Relaxed structures from a DFT study of the C vacancy at the perfect screw dislocation in SiC (F-43m)

They can include metastable forms and reference structures, such as a clean host or a free molecule. Learned potentials proposed many of the starting structures, and made any amorphous part.

The defect in the dipole's cell (C287Si288, charge -1, net moment 1 μB), relaxed in r2SCAN:
575
Lattice="16.3671 -15.1168 1.5399 15.8743 15.1168 -1.5401 0 0 12.3218" pbc="T T T"
Si 23.155 7.869 -0.743
C 10.636 7.199 -0.587
C 21.363 7.269 -0.59
Si 10.642 5.312 -0.529
Si 12.418 7.838 -0.476
C 12.412 9.723 -0.453
Si 19.55 10.422 -0.46
C 14.239 4.707 -0.385
C 19.59 4.748 -0.436
Si 16.016 5.354 -0.377
C 16.001 7.242 -0.413
Si 17.781 7.887 -0.44
C 17.769 9.777 -0.4
Si 14.186 10.369 -0.374
Si 14.271 2.82 -0.273
C 14.165 12.254 -0.265
Si 15.927 12.91 -0.226
C 10.928 -0.392 0.048
Si 31.322 0.305 0.013
C 15.87 14.795 -0.031
Si 4.418 0.366 0.068
Si 23.076 0.452 0.114
C 19.775 -2.815 0.308
Si 10.88 -2.28 0.296
C 4.372 2.246 0.296
Si 27.68 2.787 0.342
Si 21.552 -2.155 0.357
C 9.129 -2.989 0.524
C 25.908 2.139 0.457
Si 6.146 2.866 0.501
Si 9.095 -4.818 0.603
C 6.142 4.751 0.579
C 23.4 -5.347 0.656
Si 24.063 5.353 0.707
C 24.065 7.241 0.747
C 7.284 -5.361 0.843
Si 7.937 5.338 0.809
C 7.942 7.224 0.762
Si 25.187 -4.737 0.893
C 22.259 4.799 0.94
Si 9.737 7.825 0.916
C 25.179 -2.851 0.964
Si 22.265 2.938 1.03
Si 20.466 7.903 0.989
C 20.46 9.796 1.034
Si 5.42 -2.138 1.145
C 8.273 -0.461 1.122
C 9.808 2.144 1.072
C 11.553 4.684 1.058
Si 13.333 5.327 1.128
Si 18.693 5.375 1.113
C 13.321 7.214 1.085
C 18.682 7.265 1.084
Si 15.1 7.86 1.126
Si 11.515 10.342 1.079
C 3.647 -2.801 1.201
Si 26.951 -2.247 1.204
C 20.503 2.246 1.23
Si 11.58 2.796 1.174
C 16.915 4.732 1.173
C 15.086 9.747 1.16
Si 16.862 10.395 1.166
C 15.173 2.192 1.306
Si 16.943 2.843 1.284
C 16.832 12.282 1.28
C 26.899 -0.37 1.496
C 18.755 -0.296 1.543
Si 1.744 0.337 1.548
Si 9.952 0.266 1.461
Si 15.238 0.305 1.51
Si 20.497 0.35 1.467
C 13.482 -0.35 1.556
C 5.315 -0.258 1.576
Si 28.663 0.279 1.56
Si 13.524 -2.236 1.746
C 15.406 -12.924 1.75
Si 17.171 -12.27 1.772
C 17.085 -2.836 1.765
Si 18.854 -2.179 1.78
C 28.607 2.166 1.82
Si 3.472 2.872 1.839
C 17.153 -10.382 1.878
Si 13.574 -9.793 1.92
Si 18.929 -9.736 1.938
Si 15.346 -7.258 1.918
C 15.337 -5.371 1.881
Si 17.113 -4.721 1.878
C 11.758 -2.887 1.851
C 11.795 -10.434 1.99
C 13.568 -7.904 1.956
C 18.925 -7.849 1.964
C 20.706 -5.32 2.009
Si 11.766 -4.772 1.958
C 22.505 -2.789 2.034
Si 8.182 -2.249 2.01
Si 9.985 -7.283 2.126
Si 20.709 -7.208 2.058
C 9.987 -5.403 2.123
Si 22.499 -4.691 2.131
Si 6.996 0.442 2.105
C 7.052 2.305 2.094
Si 24.982 2.821 2.125
C 24.982 4.712 2.177
Si 23.156 7.883 2.339
C 26.108 -5.421 2.448
Si 6.377 -4.696 2.446
C 8.859 4.692 2.423
C 6.385 -2.793 2.539
Si 24.306 -2.243 2.53
Si 23.074 0.496 2.526
Si 8.86 2.802 2.491
Si 21.364 5.401 2.516
C 10.638 7.195 2.501
C 21.362 7.285 2.501
C 23.182 2.361 2.551
Si 10.647 5.311 2.555
Si 12.42 7.834 2.608
Si 17.78 7.884 2.641
C 12.412 9.718 2.635
Si 19.548 10.417 2.621
C 27.879 -2.894 2.726
C 14.235 4.702 2.696
C 19.586 4.76 2.65
Si 16.014 5.35 2.704
C 16 7.239 2.668
C 17.768 9.773 2.68
Si 14.185 10.367 2.711
Si 2.723 -2.178 2.807
Si 29.637 -2.237 2.839
C 12.487 2.16 2.781
C 17.838 2.223 2.849
Si 14.264 2.813 2.81
Si 19.606 2.872 2.764
C 14.161 12.253 2.825
Si 15.924 12.909 2.861
C 29.604 -0.352 3.044
C 21.418 -0.257 3.05
Si 12.544 0.279 3.046
C 10.738 -0.375 3.134
C 2.624 -0.295 3.057
C 16.133 -0.323 3.082
Si 17.882 0.336 3.05
Si 26.074 0.27 3.132
Si 31.345 0.305 3.086
Si 4.36 0.357 3.141
C 15.863 14.794 3.064
C 18.073 -12.894 3.289
Si 14.5 -12.301 3.327
C 14.422 -2.866 3.302
Si 16.186 -2.209 3.27
C 14.479 -10.411 3.435
Si 16.253 -9.763 3.427
C 18.016 -5.341 3.444
Si 14.441 -4.751 3.413
C 19.77 -2.803 3.383
Si 10.838 -2.251 3.376
Si 21.544 -2.134 3.436
C 24.387 -0.454 3.432
C 4.369 2.247 3.377
Si 27.699 2.796 3.423
C 19.826 -10.361 3.486
C 16.246 -7.875 3.459
Si 12.671 -7.283 3.514
Si 18.024 -7.229 3.487
C 12.668 -5.398 3.484
Si 19.797 -4.693 3.503
C 25.933 2.149 3.534
Si 10.895 -9.802 3.575
Si 21.606 -9.73 3.623
C 10.892 -7.919 3.621
C 21.606 -7.85 3.631
C 9.048 -2.817 3.6
Si 6.134 2.919 3.591
C 23.403 -5.369 3.732
Si 9.066 -4.741 3.681
C 6.137 4.778 3.666
Si 23.399 -7.25 3.785
Si 24.057 5.346 3.785
C 7.942 7.222 3.843
C 24.063 7.237 3.823
C 7.28 -5.34 3.926
Si 7.94 5.34 3.891
Si 25.215 -4.821 3.958
C 25.248 -2.993 4.016
C 22.259 4.776 4.027
Si 9.737 7.82 4.008
Si 22.276 2.891 4.114
C 11.547 4.673 4.144
Si 20.46 7.905 4.075
C 20.452 9.792 4.12
Si 5.421 -2.159 4.223
C 9.788 2.116 4.176
Si 13.331 5.321 4.211
Si 18.69 5.378 4.199
C 13.32 7.209 4.168
C 18.679 7.266 4.168
Si 15.1 7.857 4.208
C 15.089 9.745 4.242
Si 11.511 10.335 4.17
Si 16.864 10.395 4.247
C 3.647 -2.812 4.28
Si 26.994 -2.282 4.277
C 20.503 2.252 4.311
Si 11.57 2.78 4.264
C 16.913 4.734 4.257
C 15.173 2.192 4.387
Si 16.942 2.846 4.368
C 16.837 12.283 4.361
C 27.039 -0.396 4.548
C 13.481 -0.353 4.609
C 5.256 -0.292 4.634
C 18.782 -0.289 4.625
Si 1.743 0.335 4.644
Si 15.235 0.305 4.58
Si 28.731 0.275 4.634
Si 6.978 0.415 4.622
Si 20.543 0.366 4.55
Si 9.905 0.242 4.72
C 15.412 -12.924 4.829
C 17.086 -2.833 4.847
Si 13.52 -2.239 4.816
Si 17.174 -12.27 4.851
C 11.754 -2.893 4.91
Si 18.855 -2.174 4.861
C 28.621 2.162 4.897
Si 3.47 2.871 4.923
C 17.154 -10.384 4.958
Si 13.577 -9.79 5.002
Si 18.928 -9.739 5.018
C 13.569 -7.902 5.039
C 18.922 -7.855 5.043
Si 15.347 -7.257 5
C 15.337 -5.37 4.963
Si 11.764 -4.776 5.027
Si 17.113 -4.72 4.959
C 11.8 -10.429 5.072
Si 20.704 -7.221 5.136
C 20.697 -5.336 5.084
C 22.481 -2.832 5.086
C 24.382 -0.477 5.107
Si 9.983 -7.286 5.188
C 9.983 -5.405 5.173
Si 22.485 -4.719 5.2
C 7.042 2.238 5.153
Si 24.964 2.798 5.189
Si 8.175 -2.3 5.268
C 24.971 4.697 5.252
Si 24.291 -2.311 5.422
Si 23.153 7.872 5.42
C 26.104 -5.426 5.547
Si 6.367 -4.708 5.536
C 8.849 4.689 5.504
C 6.367 -2.82 5.642
C 8.266 -0.47 5.607
C 23.173 2.243 5.605
Si 8.84 2.796 5.57
Si 10.642 5.307 5.639
Si 21.364 5.394 5.592
C 10.637 7.192 5.586
C 21.361 7.277 5.581
C 19.586 4.758 5.734
Si 12.42 7.831 5.691
Si 17.781 7.888 5.724
C 12.414 9.714 5.718
Si 19.55 10.423 5.704
C 27.864 -2.902 5.828
Si 19.613 2.87 5.847
C 14.239 4.707 5.779
Si 16.015 5.354 5.786
C 16.001 7.242 5.75
C 17.77 9.777 5.763
Si 14.187 10.364 5.792
Si 2.729 -2.173 5.888
Si 29.624 -2.242 5.932
C 12.504 2.164 5.863
C 17.842 2.223 5.933
Si 14.271 2.82 5.891
C 14.165 12.249 5.905
Si 15.927 12.907 5.939
Si 26.004 0.233 6.036
C 2.656 -0.289 6.144
C 21.401 -0.301 6.13
Si 12.625 0.279 6.126
Si 17.898 0.337 6.133
Si 23.122 0.413 6.109
C 15.868 14.792 6.139
C 10.928 -0.391 6.211
C 29.573 -0.357 6.158
C 16.132 -0.32 6.167
Si 31.325 0.302 6.187
Si 4.418 0.366 6.231
C 18.071 -12.895 6.373
Si 14.506 -12.299 6.407
C 14.416 -2.86 6.383
Si 16.186 -2.207 6.353
C 14.481 -10.411 6.515
Si 16.254 -9.764 6.508
C 16.245 -7.878 6.54
C 18.012 -5.347 6.524
Si 14.437 -4.748 6.494
C 19.763 -2.82 6.458
Si 10.88 -2.28 6.458
Si 21.534 -2.176 6.507
C 4.372 2.246 6.458
Si 27.681 2.779 6.492
C 19.825 -10.362 6.568
Si 12.666 -7.281 6.595
Si 18.022 -7.233 6.567
C 12.66 -5.393 6.565
Si 19.791 -4.707 6.581
C 25.909 2.12 6.586
Si 10.886 -9.804 6.655
Si 21.604 -9.726 6.714
C 10.881 -7.91 6.7
C 21.603 -7.848 6.714
C 9.13 -2.989 6.686
Si 6.146 2.867 6.663
C 6.142 4.752 6.74
C 23.393 -5.368 6.807
Si 9.095 -4.817 6.764
Si 23.398 -7.25 6.865
Si 24.065 5.345 6.864
C 7.939 7.229 6.923
C 24.065 7.235 6.904
C 7.284 -5.359 7.005
Si 25.181 -4.768 7.026
Si 7.937 5.341 6.971
C 25.163 -2.877 7.05
C 22.27 4.767 7.095
Si 9.73 7.84 7.079
C 9.807 2.145 7.235
Si 22.287 2.89 7.185
C 11.553 4.685 7.224
C 18.681 7.268 7.249
Si 20.465 7.904 7.155
C 20.46 9.797 7.199
Si 11.508 10.351 7.24
Si 5.42 -2.137 7.306
C 8.273 -0.46 7.283
Si 11.58 2.797 7.338
C 16.913 4.734 7.337
Si 13.334 5.327 7.292
Si 18.692 5.378 7.279
C 13.321 7.213 7.251
Si 15.1 7.859 7.289
C 15.088 9.745 7.324
Si 16.863 10.395 7.329
C 3.648 -2.8 7.363
Si 26.931 -2.258 7.355
C 20.518 2.24 7.39
Si 16.943 2.846 7.45
C 16.833 12.281 7.443
C 15.173 2.193 7.47
C 26.796 -0.394 7.635
Si 9.951 0.267 7.623
C 13.482 -0.35 7.72
C 5.316 -0.257 7.738
C 18.806 -0.295 7.719
Si 1.742 0.335 7.713
Si 15.239 0.306 7.678
Si 28.607 0.269 7.724
Si 20.572 0.351 7.651
C 15.404 -12.927 7.915
Si 17.169 -12.272 7.935
C 17.093 -2.834 7.927
Si 13.525 -2.236 7.909
Si 18.867 -2.18 7.946
C 17.15 -10.386 8.04
C 15.338 -5.371 8.042
Si 17.115 -4.722 8.04
C 11.759 -2.887 8.013
C 28.585 2.157 7.982
Si 3.471 2.872 8.001
C 11.792 -10.441 8.148
Si 13.572 -9.797 8.08
Si 18.925 -9.741 8.099
C 13.567 -7.906 8.117
C 18.919 -7.857 8.124
Si 15.345 -7.259 8.08
Si 11.766 -4.772 8.12
Si 20.7 -7.222 8.218
C 20.69 -5.342 8.166
C 22.447 -2.857 8.16
Si 8.182 -2.249 8.172
Si 9.984 -7.286 8.286
C 9.987 -5.405 8.284
Si 22.478 -4.73 8.282
Si 6.997 0.444 8.267
C 7.053 2.308 8.256
Si 24.983 2.811 8.275
C 24.983 4.705 8.331
Si 24.221 -2.27 8.526
Si 23.157 7.876 8.499
C 26.092 -5.392 8.607
Si 6.377 -4.696 8.608
Si 23.417 0.285 8.573
C 8.858 4.699 8.585
C 6.385 -2.793 8.701
C 23.219 2.239 8.666
Si 8.86 2.807 8.652
Si 10.644 5.322 8.717
Si 21.374 5.379 8.671
C 10.634 7.213 8.662
C 21.366 7.27 8.659
C 19.591 4.752 8.81
C 16 7.239 8.83
Si 12.418 7.842 8.769
Si 17.78 7.885 8.804
C 12.407 9.727 8.794
C 17.768 9.773 8.843
Si 19.548 10.417 8.783
C 27.858 -2.885 8.885
C 12.486 2.16 8.942
Si 19.618 2.863 8.922
C 14.235 4.702 8.859
Si 16.013 5.352 8.866
Si 14.183 10.371 8.87
Si 2.724 -2.178 8.969
Si 29.621 -2.237 8.999
C 17.845 2.222 9.008
Si 14.263 2.814 8.972
C 14.157 12.256 8.982
Si 15.922 12.91 9.019
C 29.566 -0.353 9.203
C 2.626 -0.295 9.219
C 16.147 -0.322 9.242
C 21.591 -0.285 9.204
Si 12.542 0.279 9.207
Si 17.904 0.334 9.213
Si 31.323 0.304 9.246
C 15.857 14.795 9.218
C 10.736 -0.375 9.295
Si 25.869 0.317 9.314
Si 4.362 0.358 9.302
Si 16.194 -2.208 9.433
C 18.072 -12.895 9.452
Si 14.487 -12.309 9.488
C 14.427 -2.865 9.463
C 19.784 -2.807 9.545
Si 10.838 -2.252 9.537
C 4.37 2.248 9.539
C 14.473 -10.417 9.596
C 19.826 -10.361 9.647
Si 16.249 -9.767 9.589
C 16.243 -7.878 9.621
Si 18.023 -7.231 9.648
C 12.669 -5.399 9.645
C 18.016 -5.342 9.606
Si 14.443 -4.751 9.575
Si 21.573 -2.158 9.605
Si 27.682 2.797 9.593
Si 10.894 -9.806 9.735
Si 12.67 -7.284 9.676
Si 19.8 -4.697 9.665
C 25.909 2.193 9.724
Si 21.607 -9.727 9.785
C 10.891 -7.922 9.781
C 21.606 -7.847 9.792
Si 9.066 -4.743 9.841
C 9.047 -2.819 9.761
Si 6.135 2.923 9.753
C 6.138 4.783 9.828
Si 23.399 -7.239 9.948
C 23.395 -5.354 9.89
Si 24.062 5.334 9.945
C 7.941 7.238 10.005
C 24.064 7.229 9.983
C 7.28 -5.345 10.086
Si 25.186 -4.743 10.101
C 25.185 -2.865 10.131
Si 7.941 5.351 10.052
C 22.275 4.732 10.17
Si 9.728 7.855 10.162
Si 20.462 7.899 10.231
C 9.788 2.118 10.336
Si 22.299 2.825 10.256
C 11.547 4.677 10.302
C 13.32 7.213 10.326
C 18.68 7.263 10.327
C 20.453 9.788 10.279
Si 11.504 10.361 10.322
C 3.648 -2.811 10.441
Si 5.421 -2.159 10.384
Si 26.955 -2.235 10.42
Si 11.57 2.783 10.424
C 16.914 4.732 10.416
Si 13.331 5.324 10.371
Si 18.692 5.373 10.355
Si 15.1 7.86 10.368
C 15.088 9.747 10.401
Si 16.864 10.397 10.407
C 15.173 2.192 10.545
C 20.516 2.226 10.458
Si 16.943 2.844 10.524
C 16.836 12.285 10.519
C 26.943 -0.364 10.695
Si 15.236 0.304 10.734
Si 20.616 0.345 10.689
C 13.481 -0.354 10.766
C 5.258 -0.292 10.795
C 18.821 -0.292 10.771
Si 1.74 0.336 10.801
Si 28.675 0.283 10.78
Si 6.979 0.416 10.783
Si 9.905 0.242 10.881
C 15.401 -12.926 10.99
Si 17.168 -12.272 11.012
C 17.096 -2.832 11.009
Si 13.521 -2.239 10.975
Si 18.871 -2.174 11.022
C 17.152 -10.384 11.119
C 15.34 -5.369 11.125
Si 17.117 -4.719 11.121
C 11.754 -2.894 11.07
C 28.609 2.166 11.062
Si 3.47 2.873 11.084
C 11.798 -10.427 11.234
Si 13.574 -9.79 11.163
Si 18.928 -9.738 11.179
C 13.569 -7.901 11.2
C 18.924 -7.852 11.204
Si 15.347 -7.257 11.162
C 20.703 -5.329 11.249
Si 11.764 -4.777 11.187
Si 9.983 -7.29 11.348
Si 20.707 -7.214 11.298
C 9.983 -5.407 11.333
C 22.494 -2.814 11.258
C 7.043 2.239 11.313
Si 22.493 -4.697 11.37
Si 8.175 -2.301 11.429
Si 24.953 2.799 11.378
C 24.968 4.701 11.424
Si 24.287 -2.207 11.632
C 26.087 -5.37 11.697
Si 6.367 -4.711 11.695
Si 8.841 2.798 11.73
C 8.849 4.691 11.662
Si 21.37 5.383 11.738
C 6.367 -2.822 11.803
C 8.265 -0.47 11.768
C 24.427 -0.43 11.75
C 23.156 2.258 11.807
C 27.852 -2.874 11.971
Si 2.729 -2.172 12.047
C 12.505 2.163 12.022
Si 19.616 2.858 11.994
Si 29.618 -2.232 12.083
C 17.841 2.219 12.085
C 2.655 -0.288 12.301
C 16.128 -0.322 12.314
C 21.381 -0.304 12.3
C 29.565 -0.349 12.296
Si 12.624 0.278 12.283
Si 17.895 0.332 12.272
Si 26.002 0.251 12.291
C 18.07 -12.894 12.532
C 14.415 -2.861 12.542
Si 16.185 -2.207 12.509
Si 14.498 -12.3 12.569
C 14.48 -10.411 12.676
C 19.827 -10.359 12.728
Si 16.253 -9.763 12.669
C 16.247 -7.876 12.701
Si 18.025 -7.229 12.728
C 12.66 -5.393 12.725
C 18.017 -5.344 12.687
Si 14.437 -4.748 12.654
Si 19.798 -4.698 12.746
Si 10.884 -9.804 12.819
Si 12.666 -7.281 12.756
Si 21.606 -9.72 12.875
C 10.881 -7.909 12.862
C 21.607 -7.84 12.877
Si 23.4 -7.234 13.031
